Computed values

Within DFT-LDA, monoclinic Sn2Ni3Sb2 (space group C2/m, no. 12) is found to have a minimum nearest-neighbour distance of 2.477 Å.
the trigonal AlCuTi(11-20) surface (space group P3m1, no. 156) (6.9 Å film) was studied in DFT (PBE), where its ⟨dNN⟩ equals 2.591 Å, its separation of the film's two opposite outermost atomic planes equals 5.528 Å and its minimum nearest-neighbour distance equals 2.484 Å.
Within DFT (PBE), the orthorhombic CdCaF4(1 0 0) surface (space group Pmmn, no. 59) (5.8 Å film) is found to have an ionization potential (IP) of 6.8 eV.
Within optB88-vdW, a neutral Se vacancy in VMoS2Se2 (space group P-6m2) (24-atom cell, from the pure elements) (remark: doubtful: it includes the strain energy of another functional's geometry) is found to have a formation energy of 1.9 eV.
A two-dimensional structure of rhombohedral FeCl2 (space group R-3m, no. 166) (1 layer) was studied in rev-vdW-DF2, where its energy of cleavage equals 0.2 J/m^2.
Within DFT (PBE), the rhombohedral Zr4CN3(11-20) surface (space group R-3m, no. 166) (8.2 Å film) is found to have an E_vac − EF of 2.8 eV.
Within DFT (PBE), the (010) surface of MnP-type PdSi (space group Pnma) (5.2 Å film) (remark: doubtful: it includes the strain energy of another functional's geometry) is found to have an E_surf of 1.3 J/m^2.
Within DFT (PBEsol), neutral V(Cr) in tetragonal Cr2MgO4 (space group I41/amd, no. 141) (28-atom cell) is found to have a net magnetic moment of the simulation cell (spin only) of 2.063 μ_B and a maximum local spin moment of 2.648 μ_B.